- Ga for Si in the film (site 8, with 9 Ti as neighbours) at a contact of amorphous Ti0.62(Si,Ge)0.38 on Si0.5Ge0.5, sample 2: PET-MAD (a learned potential, unrelaxed) E_seg (bulk → site) 0.558 eV
- amorphous Ti0.50(Si,Ge)0.50 contact to Si0.5Ge0.5 with C substituted for Ge at film site 24 (neighbours: 7 Ti, wide sample 6): r2SCAN (VASP, relaxed) E_seg (bulk → site) -0.515 eV, electron SBH shift -0.046 eV, dopant-induced volume change -13.4 Å^3